Computed values

Formula, Symmetry, System, Functional, Remark, Result
[Co(C2H4NO2)2(H2O)2]⁺ in aqueous solution, -, "octahedral, singlet, ligand bound by 2 amine N and 2 carboxyl O; ligand, in any protonation state: glycinate", B3LYP-D4/C-PCM with 12 explicit outer waters, -, mean bond length from Co to the ligand's carboxyl O 1.885 Å; mean bond length from Co to the ligand's amine N 1.956 Å; mean bond length from Co to water 1.938 Å; number of hydrogen bonds donated to the outer waters 7; number of hydrogen bonds accepted from the outer waters 4
monoclinic HfO2, -, "Ti–F defect pair (Ti_Hf–F_i), charge -1, atom: F with 3 Hf at 2.18 to 2.35 Å and 6 O at 2.26 to 2.59 Å, part of the defect", DFT-r2SCAN, -, Bader charge of F (ground state) -0.80 e
one Re atom on free-standing 1H-MoS2 single layer with one column of S (upper and lower) substituted by O, -, at the transition state for passing through, r2SCAN+rVV10, -, shortest Re-S distance 2.44 Å; deformation energy of the sheet 7.97 eV
"surface reaction SiH3Cl_ads → SiH2Cl_ads + H_ads on Ti5Si3(0001), Si/Ti termination", -, -, harmonic transition-state theory on rev-vdW-DF2, "this method missed its lab check on barriers; the saddle has no imaginary mode on a rigid slab; the program warned about an electronic state; the barrier may be too low, as DFT didn't follow the whole path; it probably has a faster way to split", log10 of the reaction probability per collision from the gas (300 °C) 0.0
gas-phase protolysis NiCp2 + CH3C(O)OH → Ni(CH3C(O)O)Cp + CpH, -, -, ωB97M-V//ωB97X-D3(BJ), -, Eckart tunneling factor at the highest transition state (100 °C) 3.9; Eckart tunneling factor at the highest transition state (200 °C) 2.2; Eckart tunneling factor at the highest transition state (300 °C) 1.7; Eckart tunneling factor at the highest transition state (400 °C) 1.5
the reaction MoCp(CO)2(NO)* → MoCp(CO)2* + NO* on Mo(110) precovered with 9.1 NH per nm², -, 1.75 nm² cell, harmonic transition-state theory on r2SCAN+rVV10//rev-vdW-DF2, "the same calculation in rev-vdW-DF2 missed its lab check on clean surfaces' barriers; the layer has a lower arrangement that the search missed; the layer rearranges into a higher form than its reference, and a lower one may exist; may be too fast, as any rise to the separated fragments isn't counted", "log10 of the forward rate constant in s⁻¹ (200 °C) 1.6; log10 of the forward rate constant in s⁻¹ (300 °C) 3.6; log10 of the forward rate constant in s⁻¹ (400 °C) 5.0; log10 of the reaction probability per collision from the gas (300 °C, if the layer doesn't block it) 0.0"
substitutional Sc on one Al site 4.0 Å below the Al-terminated Al3Ta(110) surface, -, -, BEEF-vdW on rescaled rev-vdW-DF2 geometries, the same calculation in rev-vdW-DF2 missed its lab check on pure metals, "substitution energy (Sc taken from solid Sc, Al returned to solid Al) 0.68 eV"
4H-SiC, -, "Al–C defect pair (Al_Si–C_i), in its lowest form at each charge", DFT-HSE06, not checked against measurements, transition level above valence band (0/-1) 2.00 eV; pressure coefficient of the transition level's height above the valence band (0/-1) 2 meV/GPa; pressure coefficient of the transition level's depth below the conduction band (0/-1) 0 meV/GPa
amorphous In-Ga-Zn-O (In:Ga:Zn = 2:1:1), -, "Ga atom (bonded to 4 O; to 5 O without the defect; 2.21 Å from the defect) at an O vacancy (charge +2; the missing O was bonded to 1 In and 2 Ga; nearest metals Ga at 1.7 Å, Ga at 2.2 Å, In at 2.3 Å, Zn at 3.1 Å and In at 3.3 Å)", HSE06 on r2SCAN geometries, "such values missed their lab check; a learned potential made the glass; includes a lasting rearrangement of the glass; the sign means little, as η is near 1", quadrupole coupling C_Q of ⁷¹Ga -14.3 MHz
"HfO2:(Mg,W) in the polar Pca2₁ phase, on 6.25% and 6.25% of cation sites respectively", -, "stress-free, one quasi-random Hf28Mg2W2O64 cell, single domain, axis 1 the long one and 3 along the polarization as counted from fluorite", DFT-HSE06, not checked against measurements, piezoelectric constant e33 -1.48 C/m²; piezoelectric constant e31 -2.65 C/m²; piezoelectric constant e32 -1.55 C/m²; piezoelectric constant e15 -0.45 C/m²; piezoelectric constant e24 0.51 C/m²
GaAs, #216, "phosphorus on the arsenic sublattice at the As-core 90° Shockley partial dislocation, Burgers vector 1/6⟨112⟩, line along ⟨110⟩, glide plane (111), core structure: glide set, with the double-period reconstruction, one defect per 16.0 Å of line", DFT-r2SCAN, not checked against measurements, "transition level above the bulk valence band (0/-3, at the core) 0.67 eV"
solid Al3Dy(Me)12, -, "molecular crystal, space group P21/c, 8 formula units per primitive cell", PBE0-D4//rev-vdW-DF2, the same calculation in rev-vdW-DF2 missed its lab check on differences between like compounds, static sublimation energy (no vibrations) 106.4 kJ/mol; sublimation enthalpy at 298 K (estimated as the static energy minus 2RT) 101.4 kJ/mol; D4 dispersion part of the static sublimation energy 116.5 kJ/mol
the reaction IrCp(CO)2* → Ir(cyclo[CCHCHCHCH])(CO)2* + H* on Ir(111), -, -, harmonic transition-state theory on r2SCAN+rVV10//rev-vdW-DF2, "the same calculation in rev-vdW-DF2 missed its lab check on barriers; an adsorbate's ring lies on the surface, and has nearly left its metal", "log10 of the forward rate constant in s⁻¹ (200 °C) 7.9; log10 of the forward rate constant in s⁻¹ (300 °C) 8.9; log10 of the forward rate constant in s⁻¹ (400 °C) 9.6; log10 of the backward rate constant in s⁻¹ (300 °C, per site at unit coverages) 3.5"
"AlN:Zn,Zr (8.33 and 8.33 cat%, respectively), layered hexagonal structure with the layers fixed flat", -, "clamped to the wurtzite phase's (0001) plane at +2% biaxial strain, one quasi-random Al40Zn4Zr4N48 cell", DFT-r2SCAN, not checked against measurements, lattice constant a 3.232 Å; lattice constant c 4.445 Å
bare Cu(111), -, "reaction W(CO)5* → W(CO)4* + CO* (further dissociation; following W(CO)6 → W(CO)5* + CO*; the grafted W is bonded to four Cu of the surface), 0.88 nm² cell", RPBE//r2SCAN+rVV10, not checked against measurements, activation barrier 0.81 eV; reverse barrier 0.24 eV
amorphous InGaZnO4, -, "H atom (neighbours In at 1.71 Å (which has 5 O); nearest O at 2.49 and 2.53 Å) at an O vacancy holding one H (charge -1; as H on metal; the missing O was bonded to 1 In and 2 Ga; nearest metals Ga at 1.7 Å, Ga at 1.8 Å, In at 2.4 Å, Zn at 2.8 Å and Zn at 3.2 Å)", LAK on r2SCAN geometries, "such values missed their lab check, which had only other elements; a learned potential made the glass; metals trap two of the electrons, and in HSE06 such forms are almost never as stable as charge +1", quadrupole coupling C_Q of ²H 0.065 MHz; field-gradient asymmetry η 0.14
"(0001) face of wurtzite-structure ZnO after hydroxylation, carrying 5.6 OH bridges per nm²", -, "surface Zn atom (bonded to 4 O; 1.3 Å below the adsorbate-free surface's top heavy atom; one of 3 alike) beside reacted HCOOH (split into OH (on Zn) and CHO (on O and Zn)), coverage 0.92 per nm²", HSE06 ΔSCF on r2SCAN+rVV10 geometries, the slab has an unscreened polarization field; the slab's own field lowers the top's lines by roughly 0.2 eV against the substrate's; other products may be lower, core-level Zn 2p3/2 binding-energy shift (relative to the substrate's own line) 0.51 eV
"strontium-doped ZrO2 in the polar Pca2_1 phase, Sr on 6.25% of cation sites with compensating V_O on 3.12% of O sites", -, "clamped to the polar phase's (001) plane at -2% biaxial strain, in its own lowest orientation, one quasi-random Zr30Sr2O62 cell", HSE06 on r2SCAN+rVV10 geometries, not checked against measurements, calculated band gap (counting any defect levels) 5.1 eV
CH2CH(CH2)NC(CH3)NC(CH2)CH2 adsorbed on Al-terminated NiAl(100), -, -, optB88-vdW//rev-vdW-DF2, the same calculation in rev-vdW-DF2 missed its lab check, "formation energy (against CH4(g), NH3(g) and H2(g)) 4.19 eV"
"hydroxylated bixbyite In2O3(111), with 3.4 bridging OH per nm²", -, "C atom (in CHO2; bonded to H and 2 O) of reacted HCOOH (split into CHO2 (on In) and H (on O)), coverage 0.56 per nm²", r2SCAN ΔSCF on r2SCAN+rVV10 geometries, "not checked against measurements; other products may be lower; less sure, as electrons probably drifted into a level that the hole pulls down", core-level C 1s binding-energy shift (relative to C bonded to H and 2 O in gaseous HCOOH) -2.67 eV; final-state (screening) part of the C 1s shift (relative to C bonded to H and 2 O in gaseous HCOOH) -2.24 eV
GaN, -, "Fe–P defect pair (Fe_Ga–P_N), charge 0, spin 5/2, about C3v symmetry, nucleus: Ga with 4 N at 1.93 to 1.96 Å, 2.94 Å from the atom with the most spin, mean of 3 alike", DFT-HSE06, -, quadrupole coupling eQVzz/h of ⁶⁹Ga -6.73 MHz; field-gradient asymmetry η 0.21; net spin on the atom (in its Voronoi cell) 0.007 electrons; net s spin on the atom (in its PAW sphere) 0.002 electrons; net p spin on the atom (in its PAW sphere) 0.002 electrons; net d spin on the atom (in its PAW sphere) 0.004 electrons
substitutional F at the O site in a-InGaZnO with In:Ga:Zn = 5:1:6, -, mean over sites, HISS, a learned potential made the glass; not checked against measurements; a lower hop is often missed; one hop doesn't show how mobile it is, "lowest single-hop barrier (charge +1, F moves to another place) 1.78 eV"
reaction HI* → H* + I* on Ru(0001) precovered with 2.5 acac per nm², -, "1.59 nm² cell, acac: acetylacetonate", rev-vdW-DF2, "not checked against measurements; an adsorbed state may be short-lived; only a state on top of the layer, and a chemisorbed one may have been missed", reaction energy (each species adsorbed separately) -2.40 eV
"AlN(10-10) fully covered by OH on the top Al sites and H on the top N sites, one per site", -, "reaction O-H* + Ti(NMe2)4 → O-Ti(NMe2)3* + HNMe2 (first ligand exchange), 0.93 nm² cell", r2SCAN+rVV10, this method missed its lab check on barriers; a lower path may exist; other bonds change too, reverse barrier (from the adsorbed products) 0.54 eV
fivefold site on the (100) surface of ScF3, -, "reaction Sc* + en(g) → Sc(en)* (en = ethylenediamine) at a top Sc atom (originally bonded to 5 F), 1.62 nm² cell", RPBE//r2SCAN+rVV10, not checked against measurements; includes a rearrangement of the surface, reaction energy of the ligand's uptake -1.14 eV
ordered Hf0.5Zr0.5O2, #7, "oxygen–zirconium divacancy (Va_O–Va_Zr), on the O site with 1 Hf + 2 Zr neighbours at a mean 2.11 Å, net spin 1 μB at charge +1 and 0 μB at charge 0, in a metastable form at charge +1", DFT-HSE06, -, transition level above valence band (+1/0) 0.94 eV; transition level below conduction band (+1/0) 4.68 eV
clean GaAs(110), -, "reaction Ga(CH3)3(g) → Ga(CH3)2* + CH3* (dissociative adsorption; Ga(CH3)2 goes to the N atom and CH3 to the Ga atom) at two bonded surface atoms (bare Ga and bare N), 1.35 nm² cell", RPBE//r2SCAN+rVV10, not checked against measurements, reaction energy (from the separated reactants to the product) -0.47 eV
non-crystalline In-Ga oxide of metal composition In:Ga = 1:5, -, "Ga atom (bonded to 4 O; 2.89 Å from the defect) at interstitial H (charge -1; as a hydroxyl; nearest metals Ga at 2.5 Å, Ga at 2.5 Å, Ga at 2.6 Å, Ga at 2.6 Å and Ga at 2.9 Å)", LAK on r2SCAN geometries, "such values missed their lab check; a learned potential made the glass; metals trap two of the electrons, and in HSE06 such forms are almost never as stable as charge +1; includes a lasting rearrangement of the glass", quadrupole coupling C_Q of ⁷¹Ga -28.2 MHz
Cl at the coincidence interface of W(001) with TiN(001), -, "most stable interstitial site, one solute atom per 0.80 nm², matched at 8:9 surface cells, rotated by 45°, TiN strained by -0.2% and -0.2%", DFT-r2SCAN, "not checked against measurements; an idealized interface, with no sites tried inside the TiN", segregation energy from a substitutional site in bulk W (negative if bound) -4.16 eV
monoclinic As2Se3, #14, interstitial Ag, DFT-HSE06, -, "distance from the Ag atom to its nearest neighbour, Se (charge +1) 2.71 Å; distance from the Ag atom to its nearest neighbour, As (charge -1) 2.52 Å"
Co atom inserted into amorphous Al3O3N, -, "charge +1, mean over cells", DD-PBE0 on r2SCAN geometries, not checked against measurements; a learned potential made the glass; a lower path may be missing, barrier to migrate 10 Å from its lowest site 2.25 eV
O interstitial defect near the Al2O3–Al0.25Ga0.75N(0001) interface, -, "0.9 Å into the amorphous Al2O3 from interface 1, the Ga face, (0001), of Al0.25Ga0.75N against Al2O3, bonded to 3 Al at charge +1, bonded to 3 Al at charge -2", DFT-HSE06, one site in one model; the glass itself may hold the carrier; the defect moves or rebonds away from this site; its depth differs with its charge; this method missed its lab check; includes rebonding, vertical level above valence band of Al0.25Ga0.75N (charge +1 to 0) 2.39 eV; relaxation energy after the vertical transition (charge +1 to 0) 1.66 eV; mass-weighted displacement ΔQ between the charge states (+1/0) 8.9 amu^½ Å